Simulation summary

CaPdIn (Pnma, no. 62) by DFT (r2SCAN) -> net magnetic moment μ 0.00 Bohr magnetons per atom
RbBiS₂ (C2/c, no. 15) by r2SCAN+rVV10 -> average volume per atom 32.2 A^3/atom
RbKSe (P-62m, no. 189) by DFT (r2SCAN) -> high-frequency dielectric constant 3.49
Li2HgO2 (I4/mmm) by G0W0 with spin-orbit coupling -> calculated E_gap 2.23 eV
Tl₃(TeO₃)F (R3, no. 146) by r2SCAN, static, by perturbation theory -> static powder d_eff 9.53 pm/V, maximum static SHG coefficient for parallel polarizations 22.29 pm/V
Th₃PtCd₅ (P-6, no. 174) by DFT (r2SCAN) -> calculated density 10.79 g/cm^3, decomposition energy (negative if stable) 5 meV/atom, E_coh per atom 3.66 eV/atom, density of states at the Fermi energy 0.47 per eV per atom
TaRhP (Pnma, no. 62) by DFT (r2SCAN) -> root mean square Fermi velocity 2.98 10⁵ m/s, r2SCAN plasma frequency spread Δω_p (max − min) 0.09 eV
tin monosulfide (P2₁3, no. 198) by DFT (r2SCAN) -> lightest principal electron mass 0.59 mₑ, maximum directional electron effective mass 0.59 mₑ, electron DOS mass 2.18 mₑ, energy separation to the next conduction band at the CBM 0.12 eV, closest approach in energy of the next band to the lowest conduction band in the vicinity of the CBM 0.00 eV, m_h* along the lightest direction 0.89 mₑ; vs lab value: SnS (Pnma): electron mass = 0.45 m_e (density-of-states, approximate); SnS (orthorhombic, Pnma): hole mass = 0.95 m_e (density-of-states)
rubidium hexafluoroplumbate (P-3m1, no. 164) by DFT (r2SCAN) -> net magnetic moment μ 0.00 Bohr magnetons per atom
CaYOs4 (F-43m) by DFT (r2SCAN) -> net magnetic moment μ 0.26 Bohr magnetons per atom
YbMgS₂ (R-3m, no. 166) by DFT (r2SCAN) -> net magnetic moment μ 0.00 Bohr magnetons per atom
NaBaI₃ (Pnma, no. 62) by DFT (r2SCAN) -> net magnetic moment μ 0.00 Bohr magnetons per atom